Calculations on Fe6RhPt [P4/mmm, tetragonal] with r2SCAN with spin–orbit coupling yield an orbital moments (spins along c, Pt) of 0.129 μB, an orbital moments (spins along a, Rh) of 0.053 μB and an orbital moments (spins along a, Pt) of 0.126 μB.
Calculations on RhIr2Sn4 [C2/m, monoclinic] with DFT (r2SCAN) yield a field gradient Vzz (Ir) of -10.1 ×10²¹ V/m², a field gradient's asymmetry (Ir) of 0.73, a quadrupole coupling size (Ir) of 200 MHz and a highest NQR line (Ir) of 108 MHz.
With DFT (r2SCAN), we obtain for Fe6GaB2 [Immm, orthorhombic] an elastic constant (C55) of 50.3 GPa.
Calculations on SrZn2Ge2 [I4/mmm, tetragonal] with DFT (r2SCAN) yield a daylight through a 10 nm film of 35 %.